## Ga₃AlBa₂O₈ [P1]
DFT (PBEsol) results
elastic Debye temperature: 355.1 K

## AlNb₂ [I4/mmm]
r2SCAN+SOC results
volume: 17.4 Å³/atom

## NiPt₂W [I4/mmm]
HSE06 hybrid DFT results
remark: without LO-TO splitting
top optical phonon: 223 cm-1

## Rh₂ZrHfAs₂ [P-4m2]
BEEF-vdW results
mean electron mass: 0.28 m_e

## La2Cu2Sn [Cmmm]
r2SCAN meta-GGA results
elastic Debye temperature: 203.8 K

## Cu₂CaAs₂ [P-3m1], at the lattice parameters of CaMn₂As₂
HSE06 hybrid DFT results
density of states within about 0.2 eV of the Fermi level: 0.610 states/eV per atom

## Ge₂BO₃Br [P321]
HSE06 hybrid DFT results
calculated smallest direct gap: 4.199 eV

## NiSi₂P₃ [Imm2], ε = +3% along [100], all other strain components zero
r2SCAN meta-GGA results
lowest optical phonon at the zone centre (negative if imaginary): 142.5 cm⁻¹

## BaScSe2F [P4/mmm]
mTASK results
hole mass (harmonic mean over directions): 0.453 m_e

## InAl₃S₄Se₂ [Cm]
HSE06 hybrid DFT results
lattice constant a: 12.54 Å
lattice constant b: 6.898 Å
lattice constant c: 7.141 Å
density: 3.041 g/cm³
mean distance to the nearest neighbour: 2.312 Å
β of the conventional cell: 121.6 °

## Al₃GaN₄ [P-4m2], (100) plane strained biaxially by +2%
DFT (PBEsol) results
lowest optical phonon at the zone centre (negative if imaginary): 178.0 cm⁻¹
mean lattice thermal conductivity at 300 K: 95.67 W/(m K)
lattice thermal conductivity across the c axis at 300 K: 114.8 W/(m K)
lattice thermal conductivity along the c axis at 300 K: 57.52 W/(m K)
mean lattice thermal conductivity at 300 K with a single isotope of each element: 98.62 W/(m K)

## CaSr₂BaSe₄ [P2/m], at the lattice parameters of BaSr₂CaTe₄
DFT (PBEsol) results
calculated band gap: 2.08 eV

## Sn₂SSeTe₂ [P3m1]
HSE06+D3(BJ) results
bulk modulus: 41 GPa

## zinc orthostannate (Zn₂SnO₄) [I-42d]
SevenNet-0 (machine-learned potential) results
energy of formation: -1.45 eV/atom

## AgSrSCl [P4/nmm], uniaxial [001] strain of -1.2%
r2SCAN+D3(BJ)-ATM results
energy relative to the unstrained cell: 0.414 meV/atom
uniaxial stress, positive in tension: -0.484 GPa

## lanthanum fluoride selenide (LaSeF) [P6₃mc]
r2SCAN meta-GGA results
static permittivity: 12.8